Simulation summary

With PBEsol, we obtain for an Ag substitutional on Au (Ag(Au)) (next to 8 Au and 4 Nb) in Nb-Au compound NbAu3 [P4/mmm, no. 123] (1 out of 24) an electronic DOS in a window of about ±0.4 eV centered on the Fermi energy of 0.540 states/eV per atom.
Calculations on a B substitutional on Ge (B(Ge)) (site 4 of 5) in tin germanide SnGe9 [Cm, no. 8] (1 out of 27) with r2SCAN yield an electronic DOS in a window of about ±0.4 eV centered on the Fermi energy of 0.120 states/eV per atom.
Calculations on an As substitutional on Ru (As(Ru)) in Ru-Al compound Ru2Al3 [I4/mmm, no. 139] (10% As-doped) with HSE06 yield an electronic DOS in a window of about ±0.4 eV centered on the Fermi energy of 0.254 states/eV per atom.
With HSE06, we obtain for MoSiGe [Cmmm, no. 65] an electronic DOS in a window of about ±0.4 eV centered on the Fermi energy of 0.074 states/eV per atom.
With HSE06, we obtain for a Ga substitutional on Si (Ga(Si)) in Ba3Ge2Si2 [Immm, no. 71] (1 out of 10) an electronic DOS in a window of about ±0.4 eV centered on the Fermi energy of 0.419 states/eV per atom.
With r2SCAN, we obtain for Pt9AlSn2 [P4/mmm] an electronic DOS in a window of about ±0.4 eV centered on the Fermi energy of 0.395 states/eV per atom.
Calculations on a Pt substitutional on Ru (Pt(Ru)) (site 4 of 4) in Ta-Nb-Ru compound Ta3NbRu4 [P4/mmm, no. 123] (6.25% Pt-doped) with SOGGA yield an electronic DOS in a window of about ±0.4 eV centered on the Fermi energy of 0.802 states/eV per atom.
Calculations on a Ta substitutional on Hf (Ta(Hf)) in hafnium rhodium germanide HfRh3Ge2 [P63/mmc, no. 194] (1 out of 6) with MS-PBEl yield an electronic DOS in a window of about ±0.4 eV centered on the Fermi energy of 0.314 states/eV per atom.
With r2SCAN, we obtain for a neutral Hf vacancy (V(Hf)) (next to 2 C and 4 N) in Hf2Nb2CN3 [P4/mmm, no. 123] (periodic cell with 32 atoms) an electronic DOS in a window of about ±0.4 eV centered on the Fermi energy of 0.287 states/eV per atom.
Calculations on the W-Mo compound WMo10 [C2/m, no. 12] with SOGGA yield an electronic DOS in a window of about ±0.4 eV centered on the Fermi energy of 0.639 states/eV per atom.
With mBEEF, we obtain for neutral La on the Pt site (La(Pt)) (site 1 of 3) in La2Pt4GeSi3 [P-4m2, no. 115] (periodic cell with 30 atoms) an electronic DOS in a window of about ±0.4 eV centered on the Fermi energy of 0.439 states/eV per atom.
With r2SCAN, we obtain for a Te substitutional on Se (Te(Se)) (2-fold site) in a sheet of WSnS2Se2 (8.33% Te-doped) an electronic DOS in a window of about ±0.4 eV centered on the Fermi energy of 0.346 states/eV per atom.
With HSEsol, we obtain for the Ba-Mg-Al compound BaMg5Al2 [Immm, no. 71] an electronic DOS in a window of about ±0.4 eV centered on the Fermi energy of 0.359 states/eV per atom.
With PBEsol, we obtain for the Y-Sn compound Y5Sn3 [P63/mcm, no. 193] an electronic DOS in a window of about ±0.4 eV centered on the Fermi energy of 0.702 states/eV per atom.
Calculations on the Mg-Hf-In compound MgHf2In [P4/mmm, no. 123] with r2SCAN yield an electronic DOS in a window of about ±0.4 eV centered on the Fermi energy of 0.756 states/eV per atom.
With r²SCAN+rVV10, we obtain for a Ni substitutional on Rh (Ni(Rh)) in Rh-Pd compound Rh2Pd [I4/mmm, no. 139] (1 out of 18) (remark: doubtful: the cells may be in different spin or electronic states, so their differences needn't come from the stated change) an electronic DOS in a window of about ±0.4 eV centered on the Fermi energy of 1.368 states/eV per atom.
Calculations on Si4GeSn3 [P3m1] with PBEsol yield an electronic DOS in a window of about ±0.4 eV centered on the Fermi energy of 0.061 states/eV per atom.
With r2SCAN, we obtain for an In substitutional on Nb (In(Nb)) (site 1 of 2) in Nb2W3Si3C8 [P3m1, no. 156] (12.5% In-doped) an electronic DOS in a window of about ±0.4 eV centered on the Fermi energy of 0.419 states/eV per atom.
Calculations on Zn substituting for Cd (site 2 of 3) in Cd5HgO6 [C2/m] (1 in 15) with r²SCAN+SOC (remark: doubtful: the average over energy may be far from the value at the Fermi level itself, and can even change the other way) yield an electronic DOS in a window of about ±0.4 eV centered on the Fermi energy of 0.241 states/eV per atom.
Calculations on Cd substituting for Au (next to 6 Ag and 6 Au) in Au7Ag2 [P-31m] (1 in 21) with HSE12 (remark: doubtful) yield an electronic DOS in a window of about ±0.4 eV centered on the Fermi energy of 0.242 states/eV per atom.
Calculations on a neutral Mg vacancy (V(Mg)) in Mg-Zr-Rh compound MgZr3Rh4 [R-3m, no. 166] (periodic cell with 32 atoms) with optB86b-vdW yield an electronic DOS in a window of about ±0.4 eV centered on the Fermi energy of 0.734 states/eV per atom.
Calculations on a Cd substitutional on Bi (Cd(Bi)) (8-fold site) in Ca-Rh-Bi compound CaRhBi2 [P4/nmm, no. 129] (1 out of 16) with r2SCAN yield an electronic DOS in a window of about ±0.4 eV centered on the Fermi energy of 0.555 states/eV per atom.
With r2SCAN, we obtain for neutral H at an interstitial site (H(i)) in lutetium cobalt boride LuCo3B2 [P6/mmm, no. 191] (periodic cell with 36 atoms) an electronic DOS in a window of about ±0.4 eV centered on the Fermi energy of 0.509 states/eV per atom.
With SOGGA, we obtain for neutral H at an interstitial site (H(i)) in Zr-Rh-Co compound Zr4RhCo [I422, no. 97] (periodic cell with 24 atoms) an electronic DOS in a window of about ±0.4 eV centered on the Fermi energy of 1.151 states/eV per atom.